- Y2Ti2O5S2 [I4/mmm], (101) surface, 11.1 Å film: DFT-PBEsol electron affinity 3.85 eV
- NaO2Br [P21/c], (010) surface, 11.3 Å film: DFT-PBEsol electron affinity 2.85 eV